Computed values

## Hf3Zr3PtSb2 (P-62m)
PET-OMat-S (machine-learned potential) results
Hill shear modulus: 46.08 GPa
E_Hill: 122.4 GPa
elastic stiffness constant C11: 186.1 GPa
elastic stiffness constant C12: 80.78 GPa
elastic stiffness constant C13: 102.6 GPa
elastic stiffness constant C33: 131.1 GPa

## W2RuCu (No. 123)
r²SCAN-L results
ΔEf: 0.21 eV atom⁻¹

## C2H3AuClN (P21/m), at 0.5 GPa
r²SCAN0 results
theoretical VBM–CBM gap: 5.26 eV

## BaLaP2O8 (No. 164)
GAM results
mean atomic volume: 17.7 Å³ per atom

## C3H5N9 (No. 2), at 1.5 GPa
r²SCAN+D3(BJ) results
average electron effective mass: 1.97 m0

## C2H6Hg (No. 14)
rVV10 results
remark: doubtful
reciprocal of the direction-averaged inverse hole effective mass: 2.491 m0

## ZnV2Se4 (No. 12), +0.5% biaxial strain in the (001) plane
BEEF-vdW results
average DOS within approximately ±0.2 eV of the Fermi level: 0.510 states/eV per atom

## urea phase IV (CH4N2O), at 2 GPa
r²SCAN+D3(BJ) results
mean atomic volume: 7.3 Å³ per atom

## Nb2MoRu (P4/mmm)
GGA-PBEsol results
average DOS within approximately ±0.2 eV of the Fermi level: 0.488 states/eV per atom
Hill shear modulus: 98.59 GPa
E_Hill: 260.9 GPa
elastic stiffness constant C11: 419.2 GPa
elastic stiffness constant C12: 170.2 GPa
elastic stiffness constant C13: 150.4 GPa

## Mg8SeTe7 (No. 42), +1.5% biaxial strain in the (100) plane, other dimensions held
HSE results
theoretical Eg^dir: 2.970 eV
reciprocal of the direction-averaged inverse hole effective mass: 0.713 m0
energy difference ΔE with respect to the unstrained lattice: 3.884 meV per atom
avg. in-plane stress (+ = tension): 1.257 GPa

## C6H16I2N2Pd (C2/c), at 1 GPa
r²SCAN results
theoretical Eg^dir: 1.892 eV

## CsScMnI6 (P312)
PET-OMat-S (machine-learned potential) results
mean atomic volume: 48.2 Å³ per atom

## Co2Cu3Pt3 (No. 6)
r²SCAN results
mean atomic volume: 13.1 Å³ per atom

## C11H8BrN3O (No. 2), at 4 GPa
DFT-LDA results
reciprocal of the direction-averaged inverse hole effective mass: 1.665 m0

## TiWAlC (No. 164), on the lattice of TiCrAlC
rSCAN results
average DOS within approximately ±0.2 eV of the Fermi level: 0.289 states/eV per atom

## Ca3ZnO (No. 221), +1% biaxial strain in the (110) plane
HSE results
theoretical VBM–CBM gap: 0.00 eV

## NaLiMgZrSe4 (No. 10)
AK13 results
remark: doubtful
average electron effective mass: 0.67 m0

## TiNbGa2As2 (No. 99), on the lattice of TiNbSi2As2
HSE results
theoretical VBM–CBM gap: 0.00 eV

## Sn7S2Se2Te3 (No. 12)
r²SCAN results
ΔEf: -0.33 eV atom⁻¹

## Zr2Fe2Ir4CoNi3Ga4 (No. 42)
mBEEF results
average DOS within approximately ±0.4 eV of the Fermi level: 0.502 states/eV per atom
spin polarization around the Fermi energy: 4.23 %
largest atomic spin magnetic moment: 2.998 μ_B

## CdZr2Mo (No. 123)
revTPSS results
average DOS within approximately ±0.2 eV of the Fermi level: 0.846 states/eV per atom

## Si5Ge4Sn (No. 44)
HSE results
theoretical VBM–CBM gap: 0.67 eV

## Ni3InSnS2 (No. 166), +0.75% biaxial strain in the (0001) plane
GGA-PBEsol results
mean atomic volume: 15.7 Å³ per atom

## ZnTe (zinc telluride) (No. 181), -2% biaxial strain in the (10-10) plane
MACE-MPA-0 (machine-learned potential) results
energy difference ΔE with respect to the unstrained lattice: 6.540 meV per atom
avg. in-plane stress (+ = tension): -2.014 GPa

## Ta3Cu2Al4 (No. 12)
r²SCAN results
ΔEf: -0.18 eV atom⁻¹

## Mg2TaN3 (No. 64)
r²SCAN results
theoretical VBM–CBM gap: 2.01 eV

## Pb2Hg2SSe3 (No. 156)
r²SCAN results
remark: without LO-TO splitting
top zone-centre optical mode: 182 cm⁻¹

## In3S (Imm2)
r²SCAN results
ρ_calc: 5.878 g/cm³
mean nearest-neighbor separation: 2.665 angstrom
unit-cell edge length b: 10.76 angstrom
⟨dNN⟩ (S site, 10-fold coordination): 3.360 angstrom

## Mg2SnCdSe4 (No. 12), -0.75% biaxial strain in the (010) plane
B3LYP results
theoretical VBM–CBM gap: 1.24 eV

## CaHgGe (P63mc)
vdW-DF-C09 results
remark: doubtful: it includes the strain energy of another functional's geometry
ΔEf: -0.71 eV atom⁻¹

## CaLaRh4Ge4 (No. 123)
r²SCAN results
average DOS within approximately ±0.2 eV of the Fermi level: 0.418 states/eV per atom

## MgTe (magnesium telluride) (No. 136), +0.5% uniaxial strain along [100]
HSE results
onset energy of strong light absorption (abs. coeff. 10/μm): 4.192 eV
reflectance at 589 nm: 15.65 %
refractive index at 589 nm: 2.309
k at 589 nm: 0.000
refractive index at 193 nm: 2.181
k at 193 nm: 2.130